DFT results

the CuGa4As3S2 (001) surface in I-4m2, No. 119 was studied in r2SCAN meta-GGA, where its VBM depth below vacuum equals 5.73 eV. The (101) surface plane of calcium niobium oxide (Ca4Nb2O9) in P2_1/c, No. 14 was studied in r2SCAN meta-GGA, where its VBM depth below vacuum equals 5.98 eV. The (110) surface of Ba3O(O2)2 in I4mm was studied in r2SCAN meta-GGA, where its VBM depth below vacuum equals 3.07 eV. Within r2SCAN meta-GGA, the GeSb4S8 (100) surface in F-43m, No. 216 is found to have a VBM depth below vacuum of 5.35 eV. the BaSrMgWO6 (110) surface in F-43m, No. 216 was studied in r2SCAN meta-GGA, where its VBM depth below vacuum equals 5.86 eV. the tetradymite-type Sb2Te2Se (0001) surface was studied in r2SCAN+rVV10, where its VBM depth below vacuum equals 4.98 eV. the diindium triselenide (0001) surface in P-3m1, No. 164 was studied in r2SCAN+rVV10, where its VBM depth below vacuum equals 6.52 eV. The (10-11) surface plane of lithium tungsten oxide (Li6WO6) in R-3, No. 148 was studied in GGA-PBEsol, where its VBM depth below vacuum equals 4.98 eV. Within r2SCAN meta-GGA, the SrPoO3 (110) surface in P2_12_12_1, No. 19 is found to have a VBM depth below vacuum of 4.11 eV. The (010) surface of Li4TaN3 in Ibca was studied in r2SCAN meta-GGA, where its VBM depth below vacuum equals 2.97 eV. Within r2SCAN meta-GGA, the lanarkite-type dilead molybdate (11-1) surface is found to have a VBM depth below vacuum of 5.26 eV. Within r2SCAN+rVV10, the (101) surface of Mg2Cd2Te3Se in C2 is found to have a VBM depth below vacuum of 5.94 eV.